Simulation summary

crystal  system  functional  remark  total-energy difference E − E_Cmc21 [meV per atom]
alpha-tin monoxide  initial symmetry P4/nmm  r²SCAN  doubtful: it includes the strain energy of another functional's geometry  -153.0